Within r2SCAN ΔSCF on r2SCAN+rVV10 geometries, an Al atom (in C5H13AlO; bonded to 2 C and O, and to F of the surface) of reacted AlMe2(OiPr) (turned into C5H13AlFO (with F from the slab, on Si)) on Si(100)-(2×1), with one F on each dimer atom (coverage 0.85 per nm²) (remark: not checked against measurements; other products may be lower) is found to have an Al 2p3/2 CLS (ref. Al bonded to O and 2 C in gas-phase DMAI) of -0.24 eV, an initial-state part of the Al 2p3/2 shift (relative to Al bonded to O and 2 C in gaseous AlMe2(OiPr)) of 1.10 eV and a final-state (screening) part of the Al 2p3/2 shift (relative to Al bonded to O and 2 C in gaseous AlMe2(OiPr)) of -1.34 eV.
B1-phase Ga0.75Sc0.25N with Al occupying 33.3% of cation sites (fully relaxed, single Ga20Al16Sc12N48 SQS) was studied in r2SCAN+rVV10, where its effective coordination number of N equals 5.8 and its average first-shell bond length of N equals 2.110 Å.
The reaction O-Si(OEt)3* + H2O → O-Si(OH)(OEt)2* + EtOH (co-reactant's ligand exchange; following O-H* + Si(OEt)4 → O-Si(OEt)3* + EtOH; the grafted Si is bonded to one O of the surface) on amorphous SiO2 with 4.1 OH/nm² (1.45 nm² supercell) was studied in ωB97M-V//r2SCAN+rVV10 with a CCSD(T) cluster correction (remark: not checked against measurements; one patch of a glass that a learned potential made), where its binding energy before reaction (negative if bound) equals -0.47 eV, its overall reaction energy, from separated reactants to separated products equals 0.33 eV, its energy change from separated reactants to products still adsorbed on the surface equals 0.03 eV and its product desorption energy equals 0.30 eV.
Within LAK ΔSCF on r2SCAN geometries, a Zn atom (with a share of the trapped electrons; neighbours O at 2.02, 2.05 and 2.09 Å; nearest metal Ga at 2.38 Å; 1.51 Å from the defect) at an O vacancy (charge 0; the missing O was bonded to 1 In, 1 Ga and 2 Zn; nearest metals Zn at 1.5 Å, Ga at 2.0 Å, Zn at 2.3 Å, In at 2.9 Å and Ga at 3.3 Å) in a-InGaZnO4 (remark: not checked against measurements; a learned potential made the glass) is found to have a Zn 2p XPS binding energy shift vs. the mean over Zn atoms in the defect-free film of -0.04 eV.
the SiH2(OH)–OSiH3 + H2O reaction in aqueous solution (Si–O cleavage, cluster model of hydrogen silsesquioxane) (in neat water with 3 additional explicit waters, associative route) was studied in LC-ωPBE-D3(BJ)/SMD//B3LYP-D4 (remark: this method missed its lab check; the change with temperature is unreliable), where its lg(k/s⁻¹) per bond from Eyring theory in pure H2O at 80 °C equals -1.2 and its lg(k/s⁻¹) per bond from Eyring theory in pure H2O at 160 °C equals -0.3.
a substitutional nitrogen impurity (N_O) in an amorphous oxide of In and Zn in the atomic ratio 1:3 (at an O position whose bonds measured 1.92 and 2.15 Å to Zn and 2.17 and 2.43 Å to In before the defect was created) was studied in HSE06 (relaxed in HSE06) (remark: a learned potential made the glass; not checked against measurements, and a related check on crystals missed; one site in one model; includes a lasting rearrangement of the glass), where its correlation energy U including structural relaxation equals -0.42 eV.
Cr substituting for Ga in zinc blende GaAs (q = -1, S = 4/2, without phonon–carrier scattering, n_def = 1×10²⁰ cm⁻³) was studied in r2SCAN + T-matrix and Boltzmann transport (remark: this method missed its lab check on dopants that give free carriers; the defect's scattering is probably a little low; leaves out scattering by the defect's spin or reorientation; rough, as its electronic state depends on the k-points; sensitive to a small gap between the defect's levels), where its mean phonon scattering rate at 0.5 THz due solely to defect-induced IFC changes equals 2.2 ns⁻¹, its mean phonon scattering rate at 1 THz due solely to defect-induced IFC changes equals 280 ns⁻¹, its mean phonon scattering rate at 1.5 THz due solely to defect-induced IFC changes equals 130 ns⁻¹, its mean phonon scattering rate at 2 THz due solely to defect-induced IFC changes equals 84 ns⁻¹, its mean phonon scattering rate at 3 THz due solely to defect-induced IFC changes equals 52 ns⁻¹ and its mean phonon scattering rate at 4 THz due solely to defect-induced IFC changes equals 8.2 ns⁻¹.
Within ωB97X-D3(BJ), gaseous SnMe2(OH)⁺ (singlet, cation of: hydroxodimethyltin) is found to have a Hirshfeld charge on Sn of 0.93 e, a Hirshfeld charge on each CH3 ligand of 0.10 e and a hydroxo ligand Hirshfeld charge q(OH) of -0.12 e.
Within binary-encounter-Bethe (BEB) theory on Hartree-Fock orbitals with an ωB97M-V threshold, gaseous Hf(MeCp)Me (name: methyl(methylcyclopentadienyl)hafnium) (remark: not checked against measurements; Hartree-Fock's electronic state may differ from DFT's; spin-contaminated) is found to have a total electron-impact ionization cross section at the peak of 22.3 Å² and an electron energy at which the ionization cross section peaks of 67 eV.
The reaction SiH2(g) + CH3* → CH2(SiH3)* (insertion in a surface bond) at a surface C atom at a step's edge on otherwise H-covered 4H-SiC(0001) with bilayer steps (a neighbouring C bears H, 2.62 nm² cell) was studied in rev-vdW-DF2//r2SCAN+rVV10 (remark: not checked against measurements; a structure isn't fully relaxed), where its binding energy before reaction (negative if bound) equals -0.73 eV and its reaction energy with the separated reactants as the zero of energy, to the product equals -2.22 eV.
an isolated pair of neutral Al and Ta atoms (lowest electronic state found, positive if the Ta end is positive) was studied in scalar-relativistic r2SCAN, where its dipole moment at a separation of 0.6 Å equals 2.65 D, its dipole moment at a separation of 0.7 Å equals 3.54 D, its dipole moment at a separation of 0.8 Å equals 3.31 D, its dipole moment at a separation of 0.9 Å equals 2.28 D, its dipole moment at a separation of 1 Å equals 2.15 D and its dipole moment at a separation of 1.1 Å equals 1.95 D.
graphene-supported In_6 cluster (lowest-energy structure found, unreacted with the surface) was studied in r2SCAN+rVV10 (remark: this method missed its lab check), where its energy gain per atom on clustering of isolated adatoms (positive if clustering is favorable) equals 0.86 eV, its ΔE for detaching one adatom to infinite separation on the surface equals 1.68 eV, its cohesive energy per atom of the adsorbed cluster, including its bonding to the surface, vs. free atoms (positive = bound) equals 1.72 eV, its energy cost of dividing into two surface-bound clusters with 4 and 2 atoms equals 2.31 eV and its energy cost of dividing into two surface-bound clusters with 3 and 3 atoms equals 2.89 eV.
Within scalar-relativistic r2SCAN, a single gas-phase pair of neutral B and Lu atoms (lowest state identified, atoms colliding head-on, vs. initial relative kinetic energy) (remark: not checked against measurements) is found to have a r_min at 1000 eV of 0.410 Å and a r_min at 3000 eV of 0.2674 Å.
Within optB88-vdW//PBE0-D3(BJ), the gas-phase reaction AlH(CH3)Cl → Al(CH3) + HCl (remark: the same calculation in ωB97M-V missed its lab check on main-group barriers; the saddle lies below the separated products) is found to have an enthalpy barrier at 298 K for one step of 257.9 kJ mol⁻¹.
TiHN* on N/Ti-terminated TiN(100) was studied in rev-vdW-DF2 (remark: this method missed its lab check), where its formation energy, ΔE_form, using solid Ti, NH3 gas and H2 gas as references equals 0.25 eV.
Within r2SCAN with semicore states, a Ga atom (bonded to 4 O at 1.80 to 1.92 Å) in amorphous gallium-zinc oxide (5:1 Ga:Zn) (quenched, defect-free, sample ID 1) (remark: such values missed their lab check; a learned potential made the glass) is found to have a ⁷¹Ga quadrupolar coupling constant C_Q of 17.7 MHz.
A Ga atom (bonded to 5 O; to 6 O without the defect; 2.19 Å from the defect) at an O vacancy (charge +2; the missing O was bonded to 1 In and 2 Ga; nearest metals In at 2.1 Å, Ga at 2.2 Å, Ga at 2.3 Å, Ga at 2.7 Å and Ga at 3.2 Å) in amorphous indium-gallium oxide (1:1 In:Ga) was studied in r²SCAN (remark: such values missed their lab check; a learned potential made the glass; includes a lasting rearrangement of the glass), where its ⁷¹Ga quadrupolar coupling constant C_Q equals 20.0 MHz and its quadrupolar asymmetry parameter ηQ equals 0.25.
A complex of an O interstitial and an O interstitial in cubic In2O3 (charge -2, atom: O with 1 O at 1.50 Å and 2 In at 2.09 to 2.14 Å, part of the defect) was studied in r2SCAN ΔSCF (remark: such values missed their lab check), where its O 1s core-level shift (CLS) referenced to the ideal bulk crystal equals 1.00 eV, its O 1s BE shift due to initial-state effects, relative to the perfect lattice equals 0.54 eV and its final-state contribution to the O 1s core-level shift relative to the perfect crystal equals 0.46 eV.
Within dielectric-dependent range-separated hybrid r2SCAN, a single Ti atom adsorbed on a free-standing buckled antimonene monolayer (remark: such values missed their lab check) is found to have a (+/0) thermodynamic transition level above the valence band edge of 0.84 eV, a (+/0) thermodynamic transition level below the conduction band edge of 1.69 eV, a (+1/0) charge transition level relative to the vacuum level of -4.79 eV, a (0/-) thermodynamic transition level above the valence band edge of 1.80 eV, a (0/-) thermodynamic transition level below the conduction band edge of 0.72 eV and a (0/-1) charge transition level relative to the vacuum level of -3.82 eV.
Within scalar-relativistic LDA, a single gas-phase pair of neutral Zn and Kr atoms (lowest state found, referenced to the free atoms) (remark: not checked against measurements) is found to have a V(r = 2 Å) of 2.584 eV, a V(r = 2.2 Å) of 1.336 eV, a V(r = 2.4 Å) of 0.675 eV, a V(r = 2.6 Å) of 0.315 eV, a V(r = 2.8 Å) of 0.120 eV and a V(r = 3 Å) of 0.018 eV.
the gas-phase dissociative ionization e⁻ + AlMe(OH2) → AlMe⁺ + H2O + 2 e⁻ was studied in ωB97M-V//ωB97X-D3(BJ) (remark: not checked against measurements), where its Eth (thermochemical, 0 K) equals 8.02 eV.
the dissociation of adsorbed CHCHCH into adsorbed C2H2 and CH on the Si-terminated (112) surface of tetragonal MoSi2 was studied in harmonic transition-state theory on rev-vdW-DF2 (remark: this method missed its lab check on barriers; the surface itself rearranges), where its log10(kf/s⁻¹) at 200 °C equals 1.6, its log10(kf/s⁻¹) at 300 °C equals 3.6, its log10(kf/s⁻¹) at 400 °C equals 5.0 and its log10 of the site-normalized backward rate constant in s⁻¹ at unit coverages, 300 °C equals 1.8.
Within PBEsol, amorphous HfSi2 (a-HfSi2) (prepared by the melt-quenching technique) (remark: a learned potential made the glass) is found to have a DOS(EF) of 0.41 states/(eV atom) and an energy above the Cmcm crystal of 0.288 eV/atom.
Within HSE06, a vacancy of In in zinc-blende InP (space group F-43m) (charge -1, spin 1, about C2v symmetry, nucleus: In with 4 P at 2.53 to 2.59 Å, 4.86 Å from the atom with the most spin, mean of 4 alike) (remark: a lower, rearranged state exists; the ground state is unsure; the isotropic part lacks core polarization) is found to have a ¹¹⁵In hyperfine A-tensor eigenvalue with the smallest absolute value of 11.6 MHz, an intermediate-magnitude principal value of the ¹¹⁵In hyperfine tensor of 11.8 MHz and a largest-magnitude principal value of the ¹¹⁵In hyperfine tensor of 17.2 MHz.